{"compound": "cubic InP(110) on top of monoclinic SrBiO3(010)", "method": "r²SCAN+rVV10", "W_sep [J/m^2]": 1.92, "shortest interfacial contact distance [Å]": 1.61, "interface dipole [eV]": 0.652}
{"compound": "orthorhombic NdBO3(011) on top of tetragonal SnO2(101)", "method": "r²SCAN+rVV10", "W_sep [J/m^2]": 1.43, "shortest interfacial contact distance [Å]": 2.11, "interface dipole [eV]": -2.60}
{"compound": "Cmce KO(110) on Pn-3m Ag2O(110)", "method": "r²SCAN+rVV10 with HSE06 band edges", "VBO (KO relative to Ag2O) [eV]": 0.0694, "CBO (KO relative to Ag2O) [eV]": 3.28}
{"compound": "tetragonal CuPN2(110) on top of cubic InP(110)", "method": "r²SCAN+rVV10", "W_sep [J/m^2]": 0.923, "shortest interfacial contact distance [Å]": 1.73, "interface dipole [eV]": 0.725}